PBEsol on r2SCAN geometries predicts that La on the Si site in NiSi (No. 62) (chemical-potential range limited by precipitation of the pure elements or by vacancies forming spontaneously, without other compounds as competing phases) (remark: not checked against measurements; may not be converged with the cell's size) has a heat of solution of bulk lanthanum at the Ni-rich limit of 1.60 eV and a heat of solution of bulk lanthanum at the Si-rich limit of 2.78 eV. RPBE//r2SCAN+rVV10 gives the etch step (*CH2)2(*O)SiF + H(g) → (*CH2)2SiF• + *OH (H• breaking the Si-O back bond, from the O side; CH2 in place of two of the site's O neighbours) on α-cristobalite SiO2(101) surface with 4.9 single silanols/nm² (1.63 nm² supercell) (remark: not checked against measurements) an adsorption energy ΔE_ads of the unreacted species (more negative = more strongly bound) of 0.03 eV, an energy of reaction (infinitely separated reactants to product) of 1.22 eV and an energy change on forming the product from the separated reactants at the most favourable site identified of 0.78 eV. r²SCAN predicts that Au on Al's site in Mo3Al (Pm-3n) (remark: not checked against measurements) has a dissolution energy of Au with elemental bulk Au and Al as reference states of 1.74 eV. r²SCAN gives GaSb (No. 216) (stretched along [210], otherwise unconstrained) a lateral strain in the [001] direction at 1% elongation of -0.4 %, a lateral strain in the [001] direction at 2.5% elongation of -0.9 %, a lateral strain in the [001] direction at 5% elongation of -1.8 %, a lateral strain in the [001] direction at 7.5% elongation of -2.8 %, a lateral strain in the [001] direction at 10% elongation of -3.8 % and a lateral strain in the [001] direction at 12.5% elongation of -4.9 %. harmonic transition-state theory on RPBE//rev-vdW-DF2 gives the decomposition of surface-bound N2H4 to surface-bound NH2NH and H on Rh(111) with 9.9 coadsorbed CO per nm² (1.01 nm² surface supercell) a log10 of the rate constant of the forward reaction in s⁻¹ at 200 °C of 0.0, a log10 of the rate constant of the forward reaction in s⁻¹ at 300 °C of 2.3, a log10 of the rate constant of the forward reaction in s⁻¹ at 400 °C of 4.0 and a log10 of the reverse rate constant in s⁻¹ at 300 °C, per site at unit coverages of 3.7. r²SCAN gives F on the O site complexed with Ta on the Hf site in ZrHfO4 (No. 7) (ordered alloy, ground-state structure in each charge state) (remark: the pair may not be bound; not checked against measurements) a relaxation volume for q = +2, EF at the VBM of -1.2 Å^3, a relaxation volume (charge state +2, electron reservoir at the CBM) of 3.0 Å^3, a gradient of formation energy against tensile biaxial strain, (001) plane, charge +2, p-type limit (EF at VBM) of 1 meV/% and a linear coefficient of E_f(ε) for uniaxial stress in the [100] direction, ε > 0 in tension, charge state +2, εF at the VBM of -54 meV/%. r2SCAN+rVV10//rev-vdW-DF2 predicts that the surface step SiH2Cl2* → SiH2Cl* + Cl* on the Ni termination of δ-Ni2Si(100) (cell axes b < a < c) covered beforehand with 5.7 CO per nm² (1.05 nm² surface supercell) (remark: the same calculation in rev-vdW-DF2 missed its lab check on clean surfaces' barriers; the layer rearranges into a higher form than its reference, and a lower one may exist; the barrier may be too high, as the path starts above the reactants' lowest state; the saddle has no imaginary mode on a rigid slab; the barrier may be too low, as DFT didn't follow the whole path) has a reverse activation barrier from the separately adsorbed products of 1.18 eV. HSE predicts that Sr on the Hf site complexed with a vacant O site in baddeleyite-type HfO2 (charge -1, spin 1/2, on the O site with 3 Hf at a mean 2.08 Å, about C1 symmetry, nucleus: O with 3 Hf at 2.06 to 2.13 Å, 2.13 Å from the atom with the most spin) has an oxygen-17 hyperfine interaction tensor eigenvalue closest to zero of -6.17 MHz, a principal component of A(¹⁷O) with the second-largest magnitude of -6.40 MHz, a largest-magnitude principal value of the ¹⁷O hyperfine tensor of -13.6 MHz and a core correction A1c to the ¹⁷O Fermi-contact hyperfine coupling of 1.65 MHz. r²SCAN gives a near-interface N dangling bond with mixed back bonds (two Al, one Ga) for SiO2 on polar-oriented Al0.25Ga0.75N (0.8 Å into the Al0.25Ga0.75N from interface 2, the N face, (000-1), of Al0.25Ga0.75N against SiO2, total charge 0, reaction: N-H → bare N + H on a nearby anion) (remark: one path at one site in one model; the end is hardly a minimum; only H's modes are counted, with one too many at the saddle; not checked against measurements) a ZPE correction to the forward barrier (H) of -0.057 eV, a ΔE_ZPE‡ (forward, D) of -0.040 eV, a ZPVE correction to the reverse reaction barrier with H of -0.040 eV, a zero-point energy correction to the reverse barrier for deuterium of -0.028 eV, a ΔE_ZPE (reaction, H) of -0.017 eV and a reaction-energy shift from zero-point motion for ²H of -0.012 eV. harmonic transition-state theory on r2SCAN+rVV10//rev-vdW-DF2 gives the decomposition of SiH3Cl* to SiH2Cl* + H* over silicon-terminated tetragonal WSi2(112) with preadsorbed chlorine (8.0 atoms/nm²) (1.24 nm² surface supercell) (remark: the same calculation in rev-vdW-DF2 missed its lab check on clean surfaces' barriers; the layer has a lower arrangement that the search missed; the surface itself rearranges; the layer rearranges into a higher form than its reference, and a lower one may exist; may include a further rebuilding of the surface) a log10 of the reactive sticking coefficient at 300 °C, neglecting site blocking by the layer of -14.0. PBEsol ΔSCF on r2SCAN+rVV10 geometries predicts that a C atom (in C12H33HfN4; bonded to 3 H and N; C-N 1.48 Å) of reacted Hf(NEtMe)4 (turned into C12H33HfN4 (with H from the slab, on O)) on hydroxylated bixbyite In2O3(111), with 3.4 bridging OH per nm² (coverage 0.56 per nm²) (remark: its lab check passed, but had no case like this; other products may be lower) has a C 1s binding energy (referenced to the vacuum level of the adsorbate-free surface, calibrated to one measured line) of 290.52 eV. harmonic transition-state theory on r2SCAN+rVV10//rev-vdW-DF2 gives the surface reaction cyclo[C(CH3)CH(O)CHCHCH](ads) → cyclo[C(CH3)CH(O)CHCCH](ads) + H(ads) on Ir(100) (remark: the same calculation in rev-vdW-DF2 missed its lab check on barriers) a log10 of the rate constant of the forward reaction in s⁻¹ at 200 °C of 5.9, a log10 of the rate constant of the forward reaction in s⁻¹ at 300 °C of 7.2, a log10 of the rate constant of the forward reaction in s⁻¹ at 400 °C of 8.2 and a log10 of the reverse rate constant in s⁻¹ at 300 °C, per site at unit coverages of 7.4. rev-vdW-DF2 gives atomic H adsorbed on Al-terminated θ-CuAl2(001) precovered with 1.1 iPr-amd per nm² (1.83 nm² cell, iPr-amd: N,N'-diisopropylacetamidinate) a net charge of the adsorbed species by Bader analysis of -0.71 e, a change in work function due to adsorption of 0.10 eV and an ω_max of the adsorbate (harmonic) of 1680 cm-1. transition-state theory with Eckart tunneling on r2SCAN-D4//ωB97X-D3(BJ) gives the protonolysis reaction WOClI3(g) + HI(g) → WOI4(g) + HCl(g) (remark: the same calculation in ωB97M-V missed its lab check on rates) a log10(k∞/cm³ molecule⁻¹ s⁻¹) at 100 °C of -20.0, a log10(k∞/cm³ molecule⁻¹ s⁻¹) at 200 °C of -18.8, a log10(k∞/cm³ molecule⁻¹ s⁻¹) at 300 °C of -18.0 and a log10(k∞/cm³ molecule⁻¹ s⁻¹) at 400 °C of -17.4. LAK on r2SCAN geometries gives ZnSe (F-43m) with I replacing 1.56% of the Se atoms (3.4×10²⁰ cm⁻³) (periodic dopants in charge state q = 0, undoped lattice parameters from r2SCAN, w/o SOC) (remark: not checked against measurements) a band velocity at EF normalised to the undoped value after correction for band folding by the dopant array of 0.99, a spectral weight of the unfolded band at the Fermi surface of 99 %, a relative I weight in the band's Fermi-surface states of 0.7 % and a projected weight of the undoped band on the atom to be replaced, at the Fermi surface of 0.9 %. r2SCAN-D4/SMD//B3LYP-D4 gives the aqueous oxidation of the Si-Si bond of Si(BH3⁻)(SiH3)(OH)-SiH3 (a cluster model of silicon with boron) by peracetic acid (3 extra explicit waters, c(etchant) = 1 mol/L, oxidation in one step) (remark: this method missed its lab check) an activation Gibbs energy ΔG‡ with respect to separated reactants, 2 Si–O bonds forming as Si–Si and O–O bonds break, with 2 H transfers, 25 °C of 58.1 kJ mol⁻¹.